DFT results

r2SCAN with the gap of G0W0@r2SCAN, with independent particles gives CdZnS2 in R3m (gap: G0W0) a largest principal static electronic refractive index n(0) of 2.28 and an E_0 (Wemple-DiDomenico model) of 6.8 eV.
r2SCAN with the gap of HSE06, with independent particles predicts that Hf6Sn3SiO20 in P2/c has a largest principal static electronic refractive index n(0) of 2.01 and an E_0 (Wemple-DiDomenico model) of 10.7 eV.
r2SCAN with the gap of HSE06, with independent particles gives boron trisulfide (B2S3) in Cmc21 a largest principal static electronic refractive index n(0) of 2.59 and an E_0 (Wemple-DiDomenico model) of 5.6 eV.
r2SCAN with the gap of HSE06, with independent particles predicts that zinc-blende BP in F-43m has a largest principal static electronic refractive index n(0) of 2.83 and an E_0 (Wemple-DiDomenico model) of 7.2 eV.
r2SCAN with the gap of HSE06, with independent particles predicts that LaB3O6 in Cc has a largest principal static electronic refractive index n(0) of 1.82 and an E_0 (Wemple-DiDomenico model) of 14.0 eV.
r2SCAN with the gap of G0W0@r2SCAN, with independent particles gives Be2Si3CN4 in I-4m2 (gap: G0W0) a largest principal static electronic refractive index n(0) of 2.08 and an E_0 (Wemple-DiDomenico model) of 11.3 eV.
r2SCAN+rVV10 with the gap of HSE06, with independent particles gives CdBe2Te3 in Cc a largest principal static electronic refractive index n(0) of 2.67 and an E_0 (Wemple-DiDomenico model) of 5.5 eV.
r2SCAN with the gap of HSE06, with independent particles gives ScAl(BO3)2 in R-3 a largest principal static electronic refractive index n(0) of 1.79 and an E_0 (Wemple-DiDomenico model) of 12.5 eV.
r2SCAN with the gap of HSE06, with independent particles predicts that MgCdS2 in R3m has a largest principal static electronic refractive index n(0) of 2.13 and an E_0 (Wemple-DiDomenico model) of 7.1 eV.
r2SCAN, with independent particles predicts that Li2CaTiO4 in I-42m (gap: own) has a largest principal static electronic refractive index n(0) of 1.95 and an E_0 (Wemple-DiDomenico model) of 8.4 eV.
r2SCAN with the gap of HSE06, with independent particles gives Li2Zn2S3 in R-3m a largest principal static electronic refractive index n(0) of 2.51 and an E_0 (Wemple-DiDomenico model) of 6.4 eV.
r2SCAN with the gap of HSE06, with independent particles predicts that AlSiCN in P3m1 has a largest principal static electronic refractive index n(0) of 2.26 and an E_0 (Wemple-DiDomenico model) of 9.0 eV.
r2SCAN with the gap of HSE06, with independent particles gives HfSnGeO6 in P42nm a largest principal static electronic refractive index n(0) of 2.03 and an E_0 (Wemple-DiDomenico model) of 10.3 eV.
r2SCAN with the gap of HSE06, with independent particles predicts that Lu2MgTiO6 in P21/c has a largest principal static electronic refractive index n(0) of 2.09 and an E_0 (Wemple-DiDomenico model) of 9.2 eV.
r2SCAN with the gap of HSE06, with independent particles predicts that indium(II) sulfide (InS) in Pnnm has a largest principal static electronic refractive index n(0) of 2.95 and an E_0 (Wemple-DiDomenico model) of 4.3 eV.
r2SCAN with the gap of HSE06, with independent particles predicts that Be2Ga4Sn2SiO14 in P31 has a largest principal static electronic refractive index n(0) of 1.86 and an E_0 (Wemple-DiDomenico model) of 11.5 eV.
r2SCAN with the gap of HSE06, with independent particles gives Hf4TiSn3O16 in Immm a largest principal static electronic refractive index n(0) of 2.10 and an E_0 (Wemple-DiDomenico model) of 9.3 eV.
r2SCAN with the gap of HSE06, with independent particles predicts that Li3Lu3Te2O12 in Ia-3d has a largest principal static electronic refractive index n(0) of 1.88 and an E_0 (Wemple-DiDomenico model) of 11.2 eV.
r2SCAN with the gap of HSE06, with independent particles gives LaSiBO5 in Pc a largest principal static electronic refractive index n(0) of 1.76 and an E_0 (Wemple-DiDomenico model) of 12.5 eV.
r2SCAN with the gap of HSE06, with independent particles gives Lu2Mg3Ti2GeO12 in I41/acd a largest principal static electronic refractive index n(0) of 1.92 and an E_0 (Wemple-DiDomenico model) of 10.2 eV.
r2SCAN with the gap of HSE06, with independent particles predicts that Mg4Nb2O9 in P-3c1 has a largest principal static electronic refractive index n(0) of 1.98 and an E_0 (Wemple-DiDomenico model) of 9.3 eV.
r2SCAN with the gap of HSE06, with independent particles predicts that hafnium titanate (HfTiO4) in C2/c has a largest principal static electronic refractive index n(0) of 2.31 and an E_0 (Wemple-DiDomenico model) of 8.4 eV.
r2SCAN with the gap of HSE06, with independent particles gives Sr3Ca2YAlSn5O18 in P21/m a largest principal static electronic refractive index n(0) of 1.95 and an E_0 (Wemple-DiDomenico model) of 10.3 eV.
r2SCAN with the gap of HSE06, with independent particles predicts that SrSn3O4 in P-62c has a largest principal static electronic refractive index n(0) of 2.41 and an E_0 (Wemple-DiDomenico model) of 5.1 eV.